Compound  Symmetry  System  Method  Remark  Result
InAl7N8  Cm  interstitial Zn, an ordered alloy, with the pure elements as reservoirs  hybrid DFT (HSE06)  a lower state may be missing; not checked against measurements  energy of defect formation with the Fermi level at the gap centre 4.14 eV; ground-state defect charge for EF − EV = Eg/2 2 e; formation energy (charge +2, Fermi level at VBM) -0.41 eV; formation energy (charge 0, Fermi level at VBM) 7.12 eV
amorphous In-Zn oxide (In:Zn = 1:3)  -  O atom (bonded to 1 In and 3 Zn at 1.89 to 2.41 Å), defect-free, quenched sample 4  LAK on r²SCAN geometries  such values missed their lab check; a learned potential made the glass; the sign means little, as η is near 1  ¹⁷O quadrupolar coupling constant C_Q -1.35 MHz
a-InGaZnO₄ obtained at a quenching rate of 270 K ps⁻¹  -  O atom (bonded to 2 In and 1 Ga at 1.84 to 2.26 Å), defect-free, quenched sample 8  LAK on r²SCAN geometries  such values missed their lab check; a learned potential made the glass  ¹⁷O quadrupolar coupling constant C_Q 3.90 MHz
a-SiO₂ with CH₃ bonded to surface Si at 4.1 groups/nm²  -  O atom (in C11H20O2; bonded to H and C; donating an H bond to O) of reacted 2,2,6,6-tetramethyl-3,5-heptanedione (enol) (turned into C12H23O2 (with CH3 from the slab, on Si)), coverage 0.34 per nm²  HSE06 ΔSCF on r²SCAN+rVV10 geometries  its lab check passed, but had no case like this; one small patch, and a learned potential made the glass; other products may be lower  O 1s XPS binding energy referred to the vacuum level of the surface before adsorption and calibrated to a single measured peak 537.27 eV; ΔBE(O 1s) vs. the substrate peak 0.00 eV
amorphous In-Ga-Zn oxide (In:Ga:Zn = 2:1:2)  -  In atom (neighbours O at 2.14, 2.14, 2.15, 2.16 and 2.18 Å; nearest metal Zn at 2.93 Å; 4.56 Å from the defect) at an O vacancy (charge +1; the missing O was bonded to 2 In and 1 Zn; nearest metals In at 2.0 Å, In at 2.1 Å, Zn at 2.3 Å, Zn at 2.9 Å and Ga at 3.6 Å)  LAK on r²SCAN geometries  not checked against measurements; a learned potential made the glass; it may ionize in a larger cell; the isotropic part lacks core polarization; this form is never the stable one in HSE06  ¹¹⁵In isotropic hyperfine coupling constant 92.0 MHz; principal value of A(¹¹⁵In) with the smallest magnitude 91.0 MHz; ¹¹⁵In HFCC (intermediate-magnitude principal component) 92.0 MHz; principal hyperfine parameter Aii of ¹¹⁵In (largest in magnitude) 93.0 MHz
gaseous ZrCp(NMe2)3⁻  -  doublet, anion of: (cyclopentadienyl)tris(dimethylamido)zirconium  ωB97X-D3(BJ)  the ion is at best metastable  maximum bond angle θ(N-Zr-N) 111 degrees
gas-phase dissociation MoF5(NHMe) → MoF4(NHMe) + F  -  -  ωB97M-V//ωB97X-D3(BJ)  not checked against measurements  energy required to break the bond at T = 0 K 3.11 eV
HfO₂-on-SiO₂ dielectric stack on the (110) surface of silicon  -  mean line of the regular O atoms inside the amorphous SiO2 on the channel's upper face in a stack  PBEsol on HSE06 geometries  one small model of the interface  std. dev. over atoms of the initial-state O 1s BE shift 0.23 eV
clean Ge(001)-2×1, with its top layer of Si  -  reaction Si2H6(g) → SiH3* + SiH3* (dissociative adsorption; the two halves go to the two atoms of one dimer) at whichever two nearby dimer atoms give the lowest path (bare Si and bare Si), 2.56 nm² cell  r²SCAN+rVV10  not checked against measurements  adsorption energy before reaction, E(adsorbed) − E(separated) -0.60 eV; energy of the product relative to the separated reactants -2.60 eV
SiMe2(NMe2)2 adsorbed on bare Cu(111)  -  coverage 1.14 per nm², intact  rev-vdW-DF2  the same calculation in r2SCAN+rVV10 missed its lab check  Ead (negative values indicate attraction to the surface) -0.82 eV
bare C54-TiSi2(001)  -  reaction Ru(cymene)(chd) → Ru(cymene)* + chd* (with further changes of bonds; Ru(cymene)(chd) = (1,3-cyclohexadiene)(p-cymene)ruthenium), 1.57 nm² cell  rev-vdW-DF2//r²SCAN+rVV10  not checked against measurements; the slab has a lower form  reaction energy with the products still adsorbed, referenced to the separated reactants -3.61 eV
gas-phase reaction TaCl4(OiPr) → TaCl3(OiPr) + Cl  -  -  CCSD(T)//PBE0-D3(BJ)  -  bond dissociation energy at 298 K (as an enthalpy) 377.1 kJ/mol
α-diplatinum silicide  -  -  DFT-PBEsol  not checked against measurements  AFS (sum of spin-up and spin-down) 28.4 Å⁻²; average carrier speed at the Fermi level 11.6 ×10⁵ m/s; density of states at the Fermi level 0.247 states/(eV atom)
Si–Si bond scission by HF₂⁻ in water for the silicon model cluster SiH₂(OH)–SiH₂OH  -  3 further explicit waters, etchant at 1 mol/L, associative path  PBE0-D3(BJ)/SMD//B3LYP-D4  this method missed its lab check; the change with temperature is unreliable  base-10 logarithm of the per-bond Eyring rate in s⁻¹ at 80 °C and an etchant concentration of 1 mol L⁻¹ 1.1
gaseous TiF2  -  -  ωB97M(2)//PBE0-D3(BJ)  -  ΔE(BS singlet − triplet) 36.6 kJ/mol
N_Se in a puckered SnSe single layer without substrate  -  -  r²SCAN+rVV10  a lower bound, as the guest's own compounds aren't counted; not checked against measurements  E_form of the neutral defect, Sn-rich, N reference: N₂ gas 1.77 eV; E_form of the neutral defect, Se-rich, N reference: N₂ gas 2.42 eV